Q: What does r2SCAN+rVV10 give for BaAg2Se2 (space group I4/mmm, tetragonal)?
A: The volume per atom is 24.5 A^3/atom.

Task: estimate the r2SCAN result for Mn3C (space group Cmcm, orthorhombic).
Answer: ħω_p 2.97 eV, Fermi-surface rms average of v_F 2.46 ×10⁵ m/s, bulk resistivity × electron mean free path 15.2 ×10⁻¹⁶ Ω m², minimum plasma frequency 2.42 eV, maximum plasma energy ħω_p 3.30 eV and product of bulk resistivity and mean free path (ρ_0λ) along the optimal axis 12.7 ×10⁻¹⁶ Ω m²

Task: estimate the r2SCAN result for MoPt (space group Amm2).
Answer: unscreened plasma energy of the conduction electrons 3.57 eV, lowest principal unscreened plasma frequency 3.43 eV, lowest volume plasmon energy E_p 12.55 eV, solar absorptance of an opaque sample 35 %, fraction of daylight transmitted by a 10-nm-thick film 10 % and spectral width of the indefinite-permittivity range 0.00 eV

Q: What does r2SCAN give for Ba8RhPdAu2 (space group P2/m, monoclinic)?
A: The mean Bader basin volume V_Bader of Ba is 43.3 Å3, the mean Bader basin volume V_Bader of Rh is 47.5 Å3, the mean Bader basin volume V_Bader of Pd is 48.9 Å3 and the mean Bader basin volume V_Bader of Au is 53.9 Å3.

Task: estimate the r2SCAN result for Na2SrV2O7 (space group R32, rhombohedral).
Answer: V–O nearest-neighbor distance 1.69 angstrom, Na–O nearest-neighbor distance 2.24 angstrom and Sr–O nearest-neighbor distance 2.52 angstrom

Task: estimate the r2SCAN result for LiYb2F7 (space group Cmm2).
Answer: mean Bader basin volume V_Bader of Li 3.6 Å3, mean Bader basin volume V_Bader of Yb 11.7 Å3 and mean Bader basin volume V_Bader of F 16.4 Å3

Q: What does r2SCAN give for Y4FeBi (space group C2/c, monoclinic)?
A: The EFG tensor eigenvalue V_zz for Fe is 1.64 ×10²¹ V/m², the EFG asymmetry parameter η at the Fe site is 0.11, the EFG tensor eigenvalue V_zz for Bi is 27.4 ×10²¹ V/m², the EFG asymmetry parameter η at the Bi site is 0.24, the Bi NQCC (absolute value) is 280 MHz and the Bi NQR frequency ν_NQR (highest line) is 46.4 MHz.

Q: What does r2SCAN give for Ca3Co2Ga7 (space group Cmmm, orthorhombic)?
A: The magnetization M is 0.00 μ_B/atom.

Q: What does r2SCAN give for MgPd12Ga3 (space group P4/mmm, tetragonal)?
A: The mean Bader basin volume V_Bader of Mg is 5.4 Å3, the mean Bader basin volume V_Bader of Pd is 16.3 Å3 and the mean Bader basin volume V_Bader of Ga is 11.9 Å3.

Q: What does r2SCAN give for CoPd2 (space group I4/mmm, tetragonal)?
A: The DOS(E_F) is 0.68 per eV per atom.

Q: What does HSE06 give for pyrochroite Mn(OH)2 (space group P-3m1)?
A: The calculated E_g is 3.51 eV.

Task: estimate the r2SCAN result for ScMgAu2Ga2 (space group P-3m1, trigonal).
Answer: EFG tensor eigenvalue V_zz for Sc 0.10 ×10²¹ V/m², EFG asymmetry parameter η at the Sc site 0.00, Sc NQCC (absolute value) 0.524 MHz, Sc NQR frequency ν_NQR (highest line) 0.112 MHz, EFG tensor eigenvalue V_zz for Mg -0.68 ×10²¹ V/m² and EFG asymmetry parameter η at the Mg site 0.00